Calculated properties

Calculations on a germanium-on-carbon substitution in β-CdC2O4 (1 of 8 replaced) with PBEsol+D3(BJ) (remark: doubtful: it includes the strain energy of another functional's geometry) yield an energy of substitution of 1.1 eV.
Calculations on an arsenic-on-antimony substitution (5-fold site) in orthorhombic Sr2Rh4BiSb3 [C222, #21] (1 of 9 replaced) with AM05 yield an electronic density of states near the Fermi level (within about 0.4 eV) of 0.663 states/eV per atom.
Calculations on a palladium-on-copper substitution (next to 1 Ag, 1 Co and 10 Cu) in triclinic CoAgCu5 [P1, #1] (1 of 20 replaced) with HISS yield an electronic density of states near the Fermi level (within about 0.4 eV) of 0.220 states/eV per atom, a total spin moment per cell of 0.012 Bohr magnetons and a largest atomic spin magnetic moment of 1.991 Bohr magnetons.
With HSE06, we obtain for a scandium-on-lead substitution in rutile PbO2 (1 of 8 replaced) a calculated widest gap in the density of states around E_F of 0.309 eV and a calculated E_gap (HOMO-LUMO) of 0.309 eV. Experiment gives undoped PbO2 (β, P42/mnm) an optical gap of 1.7 eV.
Calculations on La3Pd2CuAl3 [P-62m] with MACE-MPA-0 (machine-learned potential) yield an E_f of -0.7 eV/atom.
Calculations on RbTl2F7 [Cmmm] with N12 (remark: doubtful) yield a directional harmonic mean hole mass ⟨1/m_h*⟩⁻¹ of 3.976 mₑ.
With PBEsol, we obtain for the (001) face of monoclinic Ca2Pd6Sb [C2/m, #12] (t_film = 12.1 Å) a specific surface energy of 1.2 J/m2.
Calculations on the (110) face of tetragonal CaZrIr2 [P4/mmm, #123] (t_film = 6.8 Å) with LDA yield a calculated E_gap of 0.0 eV.
With r²SCAN, we obtain for trigonal Pt3Pd3GeSi2 [P3, #143] an electronic density of states near the Fermi level (within about 0.4 eV) of 0.205 states/eV per atom.
Calculations on Pd5Zn [P-62m] with PBEsol yield an incompressibility of 190 GPa.
With PBEsol, we obtain for a neutral Nb vacancy in Ba3ScNb2O9 [P-3m1] (30-atom cell) an average nearest-neighbor outward relaxation at the defect site of 0.158 Å and a maximum host-atom displacement Δr_max of 0.253 Å.
Calculations on the (100) face of orthorhombic ZrAu3 [Pmmn, #59] (t_film = 9.6 Å) with r²SCAN yield a work function of 4.6 eV.
With MACE-MPA-0 (machine-learned potential), we obtain for the (10-10) face of hexagonal Ti6Bi2P [P-62m, #189] (t_film = 6.3 Å) a specific surface energy of 1.1 J/m2.
With HSE06, we obtain for the (110) surface of PdAl [P213] (3.4 Å film) a calculated E_gap of 0.0 eV.
With r²SCAN, we obtain for a gallium-on-zinc substitution in rhombohedral Sc4RhNi2Zn [R-3m, #166] (1 of 4 replaced) a unit-cell parameter a of 4.539 Å, a length of lattice vector c of 22.33 Å, a mean distance between the dopant and its 8 nearest neighbours of 2.821 Å and a relative change in volume per atom of 0.196 %.
With SevenNet-l3i5 (machine-learned potential), we obtain for a neutral arsenic vacancy defect in trigonal Ga5AlN5As [P3m1, #156] (pure-element reservoirs, 48-atom supercell) a formation energy E_f of 0.1 eV.
Calculations on cubic TbRuGa3 [Pm-3m, #221] with PBEsol yield a unit-cell parameter a of 6.327 Å.
With rMS-RPBEl, we obtain for the (110) face of cubic YAuCuIn [F-43m, #216] (t_film = 7.1 Å) a calculated E_gap of 0.0 eV.
With HSE06, we obtain for a gold-on-rhodium substitution in hexagonal Rh3Co [P63/mmc, #194] (1 of 18 replaced) (remark: doubtful: the cells may be in different spin or electronic states, so their differences needn't come from the stated change) an electronic density of states near the Fermi level (within about 0.4 eV) of 0.621 states/eV per atom, a spin polarization ratio near the Fermi energy of -20.42 %, a total spin moment per cell of 23.15 Bohr magnetons and a largest atomic spin magnetic moment of 2.504 Bohr magnetons.
With PBEsol, we obtain for a neutral interstitial carbon atom in monoclinic HfZr2Ti3N6 [P2/m, #10] (pure-element reservoirs, 24-atom supercell) a formation energy E_f of 3.7 eV.
With r²SCAN, we obtain for a neutral palladium vacancy defect (site 3 of 3) in orthorhombic V3Pd5 [Cmmm, #65] (32-atom supercell, V-rich conditions) (remark: doubtful: the cells may be in different spin or electronic states, so their differences needn't come from the stated change) a formation energy E_f of 1.0 eV.
Calculations on a neutral gold-on-bismuth antisite defect in rhombohedral K5AuBi2 [R-3m, #166] (pure-element reservoirs, 32-atom supercell) with LDA (remark: doubtful: it includes the strain energy of another functional's geometry) yield a formation energy E_f of 2.2 eV.
Calculations on Cd2Zn3S2Se3 [R3m] with PET-OMAD-S (machine-learned potential) yield an E_f of -0.6 eV/atom.
With MS0, we obtain for a neutral K vacancy in KInO2 [R-3m] (28-atom cell, from the pure elements) (remark: doubtful: it includes the strain energy of another functional's geometry) a formation energy E_f of 3.4 eV.
Calculations on the (11-20) face of hexagonal ZrTa2NbN4 [P-6m2, #187] (t_film = 4.5 Å) with HSE06 yield a calculated E_gap of 0.0 eV.
Calculations on Sn3S5Se [P31m] with SevenNet-l3i5+D3(BJ) (machine-learned potential) yield an E_f of -0.5 eV/atom.
Calculations on the (100) face of tetragonal Rb2KTcO4 [I-4, #82] (t_film = 12.7 Å) with WC yield a calculated E_gap of 0.3 eV.
Calculations on a neutral interstitial helium atom in orthorhombic TiMoAuAl [Pmmm, #47] (cell size N_atoms = 32) with r²SCAN yield a maximum host-atom displacement Δr_max of 0.226 Å.
Calculations on the (010) face of orthorhombic Au6Ag2Ge [Cmmm, #65] (t_film = 14.1 Å) with HISS yield a work function of 4.9 eV.
Calculations on monoclinic Nb2MoAl9 [C2/m, #12] with PBEsol+DMFT yield a long-time d-shell moment in the paramagnet (maximum over sites) of 0.390 Bohr magnetons and a largest unscreened (instantaneous) d-shell local moment of 1.745 Bohr magnetons.
Calculations on the (100) face of monoclinic Pd2SeS3 [P21, #4] (t_film = 17.3 Å) with PBEsol yield a specific surface energy of 0.6 J/m2.
With BLYP, we obtain for the (11-20) surface of CaZnPH [P63mc] (4.0 Å film) an ionization energy of 4.2 eV.